Calculated properties

DFT-r2SCAN predicts that Au2Ca2Sn (C2/c) has a mean Bader basin volume (Ca) of 14.5 Å³, a mean Bader basin volume (Au) of 30.0 Å³ and a mean Bader basin volume (Sn) of 32.1 Å³.

DFT-r2SCAN predicts that CrMnFeSi (F-43m) has a mean Bader charge (Cr) of 0.68 e, a mean Bader charge (Mn) of -0.12 e, a mean Bader charge (Fe) of -0.39 e and a mean Bader charge (Si) of -0.17 e.

DFT-r2SCAN predicts that Sc12Ni6Al (Im-3) has a log moment slope with log volume of 0.59 and a hydrostatic bulk modulus of 81.3 GPa.

DFT-r2SCAN predicts that NbPd6Sc (P4/mmm) has a formation energy of -0.66 eV/atom.

DFT-r2SCAN gives ordered CsBr0.2Cl0.8 (I4/m) a r2SCAN gap without the coupling of 5.18 eV.

DFT-r2SCAN gives B6Ir12Sr (R-3m) a nearest neighbours (Ir–B) of 2.22 Å and a nearest neighbours (Sr–B) of 3.34 Å.

DFT-r2SCAN predicts that NiRh4Zn2Sn (P4/mmm) has a formation energy of -0.37 eV/atom.

DFT-r2SCAN gives AlCuNi (Pnma) a nearest neighbours (Ni–Al) of 2.46 Å and a nearest neighbours (Cu–Cu) of 2.47 Å.

DFT-r2SCAN gives AuB2Zr2 (Cmmm) a volume of 14.3 Å³/atom.

DFT-r2SCAN gives Sc4ZrPt5 (P4/mmm) a unscreened plasma energy of free electrons of 6.41 eV, a least unscreened plasma energy over polarisations of 5.58 eV, a lowest plasmon of 2.68 eV, a width of clear window above plasmon of 0.00 eV, a plasmonic quality −ε1/ε2 at 633 nm of 0.92 and a sunlight absorbed by an opaque piece of 33 %.

DFT-r2SCAN predicts that CaIrO6Pt (P-31c) has a shear modulus of 47.7 GPa, a Young's modulus of 125 GPa, a Poisson ratio of 0.31, a density of 7.48 g/cm³, a hydrostatic bulk modulus of 97.2 GPa and a universal anisotropy index of 0.70.

r2SCAN+U shifted to the HSE06 gap predicts that cobalt tantalate (P321) has an onset of direct absorption at 1 per μm of 4.05 eV, a calculated onset above band gap of 0.16 eV, an onset of direct absorption at 10 per μm of 4.32 eV, a direct absorption at 589 nm of 0.00 per μm and an efficiency of an ideal solar cell 0.5 μm thick by direct absorption of 0.0 %.

DFT-r2SCAN gives the 193Ir Mössbauer spectrum of Ba3HfIr2O9 (P63/mmc) an isomer shift against Ir metal (Ir) of -0.93 mm/s.

DFT-HSE06 gives potassium thioarsenate (Pnma) a calculated band gap of 3.31 eV.

r2SCAN+U+rVV10 predicts that NiAl2Cl8 (C2/c) has a quadrupole coupling size (Al) of 6.20 MHz and a highest NQR line (Al) of 1.75 MHz.

DFT-r2SCAN gives C15 Ru2Sm a nearest neighbours (Ru–Ru) of 2.68 Å and a nearest neighbours (Sm–Ru) of 3.14 Å.